{"formula": "Cl3F", "sg": "#36", "xc": "PBEsol+D3(BJ)", "average volume per atom [A^3/atom]": 22.0}
{"formula": "Cd3ZnTeS3", "sg": "#25", "xc": "r2SCAN", "average volume per atom [A^3/atom]": 26.1}